Calculated properties

cubic cesium hexafluoroaluminate by r²SCAN → formation energy -3.41 eV per atom
hexagonal La5AsTe3 (P6_3/mcm) by r²SCAN → formation energy -1.56 eV per atom
triclinic OH2SCl4 (P1) by r2SCAN+D3 → formation energy -0.56 eV per atom
inverse spinel copper ferrite (Imma) by HSE06 → formation energy -1.45 eV per atom; vs expt.: CuFe2O4 (phase not stated): formation enthalpy = -230.69 kcal/mol (single crystal, 298 K)